Computed values

At the r2SCAN level, monoclinic ordered Ga<sub>0.5</sub>Al<sub>0.5</sub>As (0 1 0) (Cm) (6.0 Å slab) shows a surface energy of 0.8 J/m².